ωB97X-D3(BJ) gives gaseous PCl2(OiPr)⁻ (doublet, anion of: dichloro(isopropoxy)phosphine) a net spin on the OCH(CH₃)₂ ligand by Hirshfeld partitioning of 0.11.
ωB97X-D3(BJ) gives gaseous SiF2(OiPr) (name: difluoro(isopropoxo)silicon) a net spin on the OCH(CH₃)₂ ligand by Hirshfeld partitioning of 0.11.
ωB97X-D3(BJ) gives gaseous TaF4(OiPr)⁻ (doublet, anion of: tetrafluoro(isopropoxo)tantalum) a net spin on the OCH(CH₃)₂ ligand by Hirshfeld partitioning of 0.07.